At the optB88-vdW//r2SCAN+rVV10 level, MoO2Cl2 adsorbed on a full inhibitor layer of dichlorodimethylsilane (bound by SiMe2Cl2 + H* → SiC2H6Cl* + HCl; 2.6 per nm²) on amorphous Si3N4 with 4.3 NH2 and 4.3 NH per nm² (1.16 nm² cell) (remark: not checked against measurements; one patch of a glass that a learned potential made; the slab has a lower form) shows an energy change on adsorption of the intact molecule (negative if bound) of -0.77 eV.
According to optB88-vdW//r2SCAN+rVV10, (ethylcyclopentadienyl)(pyrrolyl)ruthenium adsorbed on amorphous TiO2 surface bearing 4.1 OH groups per nm² (A = 1.46 nm² per cell) (remark: not checked against measurements; one patch of a glass that a learned potential made) has an energy change on adsorption of the intact molecule (negative if bound) of -1.85 eV.
At the r2SCAN+rVV10 level, bis(ethylcyclopentadienyl)ruthenium adsorbed on a full inhibitor layer of acetylacetone (enol) (bound by Hacac → C5H7O2* + ½ H2; 3.3 per nm²), less one molecule per cell, on clean (110) facet of Mo (A = 1.54 nm² per cell) (remark: not checked against measurements) shows an energy change on adsorption of the intact molecule (negative if bound) of -0.86 eV.
According to optB88-vdW//r2SCAN+rVV10, bis(ethylbenzene)molybdenum adsorbed on a full inhibitor layer of ethanol (bound by EtOH + OH* → C2H5O* + H2O; 5.4 per nm²), less one molecule per cell, on amorphous Al2O3 with 7.2 OH per nm² (1.11 nm² cell) (remark: not checked against measurements; crowded by its periodic images; one patch of a glass that a learned potential made; the slab has a lower form) has an energy change on adsorption of the intact molecule (negative if bound) of -1.28 eV.
At the optB88-vdW//r2SCAN+rVV10 level, tricarbonyl(trimethylenemethane)ruthenium adsorbed on a full inhibitor layer of butyltrihydroxysilane (bound by Si(nBu)(OH)3 + H* → SiC4H11O2* + H2O; 2.8 per nm²), less one molecule per cell, on amorphous SiO2 surface bearing 4.1 OH groups per nm² (A = 1.45 nm² per cell) (remark: not checked against measurements; one patch of a glass that a learned potential made; the slab has a lower form) shows an energy change on adsorption of the intact molecule (negative if bound) of -0.91 eV.
At the optB88-vdW//r2SCAN+rVV10 level, bis(2,4-dimethylpentadienyl)ruthenium adsorbed on a full inhibitor layer of acetic acid (bound by AcOH → C2H3O2* + ½ H2; 7.6 per nm²) on clean (0001) facet of Ru (A = 1.57 nm² per cell) (remark: not checked against measurements) shows an energy change on adsorption of the intact molecule (negative if bound) of -0.67 eV.
At the r2SCAN+rVV10 level, HfCl4 adsorbed on a full inhibitor layer of trichloro(propyl)silane (bound by Si(nPr)Cl3 → SiC3H7Cl2* + Cl*; 2.0 per nm²), less one molecule per cell, on clean (111) facet of Cu (A = 1.48 nm² per cell) (remark: not checked against measurements) shows an energy change on adsorption of the intact molecule (negative if bound) of -1.51 eV.
According to r2SCAN+rVV10, HfI4 adsorbed on a full inhibitor layer of acetic acid (bound by AcOH → C2H3O2* + ½ H2; 7.4 per nm²), less one molecule per cell, on bare W(110) (1.48 nm² cell) (remark: not checked against measurements) has an energy change on adsorption of the intact molecule (negative if bound) of -0.55 eV.
According to rev-vdW-DF2//r2SCAN+rVV10, tetrakis(dimethylamido)hafnium adsorbed on a full inhibitor layer of butanal (bound by butanal + H* → C4H9O*; 3.0 per nm²) on hydroxylated (-111) surface of monoclinic ZrO2, with 4.5 bridging OH groups per nm² (A = 1.33 nm² per cell) (remark: not checked against measurements) has an energy change on adsorption of the intact molecule (negative if bound) of -0.66 eV.
At the optB88-vdW//r2SCAN+rVV10 level, tetrakis(dimethylamido)hafnium adsorbed on a full inhibitor layer of benzenethiol (bound by PhSH + OH* → C6H5S* + H2O; 4.2 per nm²) on amorphous HfO2 surface bearing 6.7 OH groups per nm² (A = 1.19 nm² per cell) (remark: not checked against measurements; one patch of a glass that a learned potential made) shows an energy change on adsorption of the intact molecule (negative if bound) of -1.00 eV.
According to optB88-vdW//r2SCAN+rVV10, tricarbonyl(trimethylenemethane)ruthenium adsorbed on a full inhibitor layer of acetylacetone (enol) (bound by Hacac + OH* → C5H7O2* + H2O; 2.8 per nm²) on Cu2O(100) with 5.6 bridging OH per nm² (a model of copper's native oxide) (1.43 nm² cell) (remark: not checked against measurements) has an energy change on adsorption of the intact molecule (negative if bound) of -0.56 eV.